First-principles data

an O dangling bond (backed by one Ge) with added H near the interface of GeO2 on Ge(110), 1.6 Å into the amorphous GeO2 from interface 1 | HISS (remark: one site in one model; shallow levels aren't counted; a lower structure may be missing) | stable charge state throughout the Ge band gap: 0.00 e